Simulation summary

We ran GGA-PBEsol on Ti4Mo3 (space group I4/mmm, #139) and found that its mean density of states in a window of roughly ±0.2 eV centred on EF is 1.452 states/eV per atom. When Pt2Co5Ni3 (space group P3m1) (at 5 GPa) is calculated with r²SCAN, the mean density of states in a window of roughly ±0.2 eV centred on EF is 0.924 states/eV per atom, the spin polarization near the Fermi level is -70.39 % and the largest local magnetic moment (spin contribution) is 2.026 Bohr magnetons. When Pt4GeTe5 (space group R-3m, #166) (+2.4% biaxial strain in the (11-20) plane) is calculated with HISS, the mean density of states in a window of roughly ±0.2 eV centred on EF is 0.387 states/eV per atom. We ran HSE on Hg3GeS2Se2 (space group Cmmm, #65) (on the lattice of Pb3GeS2Se2) and found that its mean density of states in a window of roughly ±0.2 eV centred on EF is 0.208 states/eV per atom. When LaZnGa2 (space group Cmcm, #63) is calculated with vdW-DF-C09, the mean density of states in a window of roughly ±0.2 eV centred on EF is 0.390 states/eV per atom. We ran GGA-PBEsol on NbSi2O6 (space group P-31m, #162) (on the lattice of NbGe2O6) and found that its mean density of states in a window of roughly ±0.2 eV centred on EF is 0.593 states/eV per atom. We ran DFT-LDA on CoPd5 (space group Cmmm, #65) (at 7.5 GPa) and found that its mean density of states in a window of roughly ±0.2 eV centred on EF is 1.468 states/eV per atom, its spin polarization near the Fermi level is -50.55 % and its largest local magnetic moment (spin contribution) is 2.039 Bohr magnetons. We ran mBEEF on LaAu2CdGa2 (space group P-3m1) (+1.5% uniaxial strain along [0001]) and found that its mean density of states in a window of roughly ±0.2 eV centred on EF is 0.473 states/eV per atom. We ran GGA-PBEsol on La4MgIn3 (space group R-3m) and found that its mean density of states in a window of roughly ±0.2 eV centred on EF is 0.874 states/eV per atom, its G_Hill is 20.74 GPa, its E_Hill is 54.48 GPa, its C11 is 91.09 GPa, its C12 is 34.13 GPa and its C13 is 21.14 GPa. We ran vdW-DF-C09 on Y3CoTe (space group P2_1/m, #11) and found that its mean density of states in a window of roughly ±0.2 eV centred on EF is 0.751 states/eV per atom. We ran GGA-PBEsol on CaCoGe (space group P4/nmm, #129) and found that its mean density of states in a window of roughly ±0.2 eV centred on EF is 0.775 states/eV per atom, its G_Hill is 38.46 GPa, its E_Hill is 95.60 GPa, its C11 is 144.8 GPa, its C12 is 38.99 GPa and its C13 is 49.21 GPa. When Bi2RuScO6 (space group P4/mmm, #123) (on the lattice of Bi2RuFeO6) is calculated with DFT-LDA, the mean density of states in a window of roughly ±0.2 eV centred on EF is 0.484 states/eV per atom.